Computed values

Q: What does ωB97M-V/C-PCM//B3LYP-D4 give for Si-N bond breaking by F⁻(aq) in SiCN modeled as a SiF3-NHCH3 cluster (3 additional explicit water molecules, 1 M etchant, associative mechanism) (remark: this method missed its lab check; ωB97M-V's Si-N barriers are far below those from measured etch rates)?
A: The effective activation Gibbs energy at 25 °C (maximum rise above the lowest preceding minimum, reactants included) is 40.2 kJ mol⁻¹ and the log10 of the Eyring rate constant per bond (s⁻¹) at 25 °C and 1 M etchant is 5.7.

Q: What does ωB97M-V/C-PCM//B3LYP-D4 give for the aqueous reaction of water with the SiGe model cluster GeH2(SiH3)-SiH3 that breaks the Ge–Si bond (model with 2 extra explicit waters, reacting directly in pure water without forming an adduct) (remark: this method missed its lab check; ωB97M-V's barriers for Ge and SiGe are far above those from measured etch rates)?
A: The effective activation Gibbs energy at 25 °C (maximum rise above the lowest preceding minimum, reactants included) is 216.2 kJ mol⁻¹ and the per-bond log10 TST rate (rate in s⁻¹) in water alone at T = 25 °C is -25.1.

Task: estimate the LC-ωPBE-D3(BJ)/SMD//B3LYP-D4 result for Sn-O bond cleavage of the Sn(OH)3-OIn(OH)2(H2O) cluster for an oxide of In, Ga, Zn or Sn such as IGZO or ITO, by HCl in aqueous solution (via initial addition of the incoming ligand to the metal, 1 M etchant as a preformed complex, 3 added explicit waters) (remark: this method missed its lab check; the metal has fewer neighbors than in many solids, so may react far more easily than its film; the metal may hold too few waters; ωB97M-V's barriers on metals are below measured ones; forms with a further bridge, which can be much lower, were left out).
Answer: effective activation Gibbs energy at 25 °C (maximum rise above the lowest preceding minimum, reactants included) 51.1 kJ mol⁻¹ and log10(k_Eyring/s⁻¹) per bond at 25 °C with 1 mol/L pre-associated etchant 3.8

Task: estimate the PBE0-D3(BJ)/SMD//B3LYP-D4 result for the aqueous cleavage of the Si-Si bond of SiF3-SiH(SiH3)2 (a cluster model of silicon) by F⁻ (3 further explicit waters, etchant at 1 mol/L, an alternative to the lowest path found, associative path) (remark: this method missed its lab check; rough, as a constrained structure stands in for a saddle).
Answer: effective activation Gibbs energy at 25 °C (maximum rise above the lowest preceding minimum, reactants included) 60.3 kJ mol⁻¹